HSE06 on r2SCAN geometries run on amorphous 3:1:2 indium-gallium-zinc oxide, O atom (bonded to 2 In and 1 Zn; 2.85 Å from the defect) at an O vacancy (charge 0; the missing O was bonded to 1 In, 1 Ga and 2 Zn; nearest metals In at 1.4 Å, Zn at 1.8 Å, Zn at 2.6 Å, Ga at 3.0 Å and Ga at 3.6 Å) (remark: such values missed their lab check; a learned potential made the glass) finished: C_Q (e²qQ/h) of ¹⁷O = 5.81 MHz
transition-state theory on HSE06-D3(BJ)//r2SCAN+rVV10 run on a-WO₃ surface (4.1 OH nm⁻²) representing the native oxide of tungsten, reaction O-H* + Hf(NO3)4 → O-Hf(NO3)3* + HNO3, 1.46 nm² surface unit cell, gas-phase pressure of 10 Pa (remark: r2SCAN+rVV10 missed its lab check on sticking probabilities; a higher saddle may lie on the way; an upper limit; no saddle was found; one patch of a glass that a learned potential made; the path is probably at a poor site) finished: log10 of the net rate per site in s⁻¹ at 150 °C, for this reaction in the absence of competing ones = 4.1, log10 of the net rate per site in s⁻¹ at 250 °C, for this reaction in the absence of competing ones = 4.0, log10 of the net rate per site in s⁻¹ at 350 °C, for this reaction in the absence of competing ones = 4.0, log10 of the net rate per site in s⁻¹ at 450 °C, for this reaction in the absence of competing ones = 3.8
a collision-limit estimate on r2SCAN-D4//PBE0-D3(BJ) run on gas-phase reaction AlPhCl2 → AlCl2 + Ph (remark: not checked against measurements) finished: upper-bound log10 k(p→∞) at 200 °C, with k in s⁻¹ = -20.4, upper-bound log10 k(p→∞) at 300 °C, with k in s⁻¹ = -13.4, upper-bound log10 k(p→∞) at 400 °C, with k in s⁻¹ = -8.5
a collision-limit estimate on PBE0-D3(BJ) run on gas-phase reaction BiH2(SMe) → BiH2 + SMe (remark: not checked against measurements) finished: upper-bound log10 k(p→∞) at 200 °C, with k in s⁻¹ = -5.2, upper-bound log10 k(p→∞) at 300 °C, with k in s⁻¹ = -1.2, upper-bound log10 k(p→∞) at 400 °C, with k in s⁻¹ = 1.6
HSE06 on r2SCAN geometries run on Ge (germanium) in Fd3̄m, substitutional C on the Ge site at the 90° Shockley partial dislocation, Burgers vector 1/6⟨112⟩, line along ⟨110⟩, glide plane (111), core structure: glide set, with the double-period reconstruction, one defect per 16.1 Å of line (remark: the same calculation in r2SCAN missed its lab check in Si; an electronic state is unsure) finished: defect–dislocation binding energy at E_F = E_V + 0.04 eV, positive for attraction = 0.83 eV, defect–dislocation binding energy at E_F = E_V + 0.61 eV, positive for attraction = 0.83 eV
DFT (r2SCAN) run on InGaZnO₄ in the amorphous state, Ga atom (bonded to 4 O and 1 H; to 4 O without the defect; 2.14 Å from the defect) at interstitial H (charge -1; as H on metal; nearest metals In at 1.9 Å, Zn at 2.1 Å, Ga at 2.1 Å, Zn at 2.3 Å and In at 3.1 Å) (remark: not checked against measurements; a learned potential made the glass; usually not the lowest form at this charge; without the cell's charged background, about 0.2 eV higher per unit of positive charge; with the core hole its sign may differ) finished: initial-state ΔBE(Ga 1s) vs. the Ga mean in the defect-free film = 0.00 eV, initial-state Ga 1s core-level binding energy shift relative to the same atom in the defect-free structure = -0.15 eV
rev-vdW-DF2 run on CH₂CCHC/Ir(111) adsorption system finished: d(C_ads–Ir_surf), shortest = 1.97 angstrom, d_max(C-C) within the adsorbate = 1.47 angstrom, d_C–H of the adsorbed species = 1.10 angstrom
PBEsol + Boltzmann transport run on Al₂Pt₃Sr in P6/mmm (remark: the same calculation in r2SCAN missed its lab check; the lattice has imaginary phonons at 295 K in one or more functionals) finished: λ_a at 295 K, electron mean free path from (ρλ)_a/ρ_ph,a = 13.0 nm, EMFP at 295 K, ∥ c (ρλ product / phonon-limited resistivity) = 14.5 nm, a-axis electron mean free path at 295 K (current-weighted average) = 15.0 nm, λ_e along c (current-weighted, T = 295 K) = 15.9 nm
rev-vdW-DF2//r2SCAN+rVV10 run on monoclinic ZrO₂(1̄11), hydroxylated (4.5 bridging OH per nm²), reaction [C2H5O]* + MoO2Cl2 → Cl* + [C2H5O]MoO2Cl at a full inhibitor layer of ethanol (bound by EtOH + OH* → C2H5O* + H2O; 4.5 per nm²), supercell area of 1.33 nm² (remark: not checked against measurements; other bonds change too) finished: overall energy change of reaction from isolated reactants to isolated products = 0.05 eV
rev-vdW-DF2 run on one indium atom substituting for silicon in the uppermost plane of the silicon-terminated (112) face of tetragonal MoSi₂ (remark: this method missed its lab check on pure metals) finished: energy change on replacing one silicon atom with indium drawn from gaseous InH₃ less 3/2 H₂, the removed atom going to solid silicon = -2.23 eV, solute segregation energy (zero at the corresponding site 4.4 Å deep, negative where this site is more stable) = -2.29 eV
rev-vdW-DF2//r2SCAN+rVV10 run on disordered RuO₂ adlayer on Ru(0001) with surface OH coverage of 3.8 per nm² (model of native RuOx on Ru), reaction Ru(EtCp)2 → C14H17Ru* + H* (by C-H scission; Ru(EtCp)2 = bis(ethylcyclopentadienyl)ruthenium) at a full inhibitor layer of (dimethylamino)trimethylsilane (bound by SiMe3(NMe2) + H* → SiC3H9* + C2H7N; 2.5 per nm²), supercell area of 1.57 nm² (remark: not checked against measurements; from a constrained structure, not a true saddle; its electronic state is in doubt; one patch of a glass that a learned potential made) finished: ΔE‡ relative to the separated reactants = 2.21 eV, activation energy from the adsorbed state = 2.83 eV, change in transition-state energy due to the inhibitor (inhibited − uninhibited, most favorable site on each) = 2.02 eV
rev-vdW-DF2//r2SCAN+rVV10 run on CF₂ on an initially clean (111) surface of Cu₂O, molecularly adsorbed at 0.81 per nm² (remark: not checked against measurements; at best metastable, as a reacted form is lower in r2SCAN+rVV10) finished: adsorption energy E_ads (negative = exothermic) = -1.84 eV